[HISS] Ni4Hf8As3P in Cm (remark: doubtful: it includes the strain energy of another functional's geometry): alloy formation enthalpy from the P21/m parent compounds Hf2NiP and Hf2NiAs = 1.819 meV atom⁻¹